{"formula": "CaBe2Ge2-type Ir2GdSi2", "xc": "DFT-r2SCAN", "largest atomic moment [μB]": 7.09, "magnetisation [T]": 0.00, "size of the spin polarisation at Fermi level [%]": 0.0, "lead of parallel spins over the best other order [meV per magnetic atom]": -7}
{"formula": "scandium monoselenide", "sg": "P63/mmc", "xc": "DFT-r2SCAN", "phonon-limited resistivity at 300 K along the best direction in r2SCAN [μΩ cm]": 23.30, "ratio of the highest to the lowest resistivity by direction in r2SCAN": 1.93, "phonon-limited resistivity at 77 K by Ziman's formula in r2SCAN [μΩ cm]": 4.77, "rise of the phonon-limited resistivity with temperature at 300 K in r2SCAN [% per K]": 0.37, "Drude lifetime of the electrons at 300 K in r2SCAN [fs]": 11.1, "plasma energy in r2SCAN [eV]": 3.59}